Within PET-OMat-S (machine-learned potential), tetragonal Al2 Co3 W1 (space group #123) is found to have a ΔHf of -0.39 eV atom⁻¹.

Ti2Ir2BiSb (space group P-4m2) was studied in LDA, where its ΔHf equals -0.63 eV atom⁻¹.

Within GGA-PBEsol, rhombohedral S4 Se1 Sn5 (space group #166) is found to have a ΔHf of -0.47 eV atom⁻¹.

Within r²SCAN, cubic Pb1 Rh1 Ta1 (space group #216) is found to have a ΔHf of -0.18 eV atom⁻¹.

monoclinic Br1 I1 O1 Sr2 (space group #12) was studied in GGA-PBEsol, where its ΔHf equals -2.41 eV atom⁻¹.

trigonal C1 Ge3 Sn1 Ti3 (space group #156) was studied in AM05 (remark: doubtful: it includes the strain energy of another functional's geometry), where its ΔHf equals 0.36 eV atom⁻¹.

Within mBEEF, Sr3OS2 (space group P-3m1) is found to have a ΔHf of -2.51 eV atom⁻¹.

triclinic Ag1 Al1 Ca1 Te3 (space group #1) was studied in GGA-PBEsol, where its ΔHf equals -0.67 eV atom⁻¹.

Within HSE, Li2BaBiP (space group I4mm) (remark: doubtful: it includes the strain energy of another functional's geometry) is found to have a ΔHf of -0.80 eV atom⁻¹.

Within GGA-PBEsol, Ta4TiN5 (space group P-6m2) is found to have a ΔHf of -1.39 eV atom⁻¹.

cubic Ga1 Pd7 (space group #225) was studied in r²SCAN, where its ΔHf equals -0.25 eV atom⁻¹.

orthorhombic In1 Mg2 N4 P1 (space group #31) was studied in MACE-MPA-0 (machine-learned potential), where its ΔHf equals -0.73 eV atom⁻¹.

Within HSE, orthorhombic Al1 In1 Pt2 (space group #25) is found to have a ΔHf of -0.78 eV atom⁻¹.

tetragonal Hf2 Pd1 Ru1 (space group #123) was studied in HSE (remark: doubtful: it includes the strain energy of another functional's geometry), where its ΔHf equals -0.81 eV atom⁻¹.

Within GGA-PBEsol, tetragonal Rh1 Ta2 (space group #140) is found to have a ΔHf of -0.30 eV atom⁻¹.

Within MS-PBEl, monoclinic Al2 As3 B4 P3 (space group #8) (remark: doubtful: it includes the strain energy of another functional's geometry) is found to have a ΔHf of -0.15 eV atom⁻¹.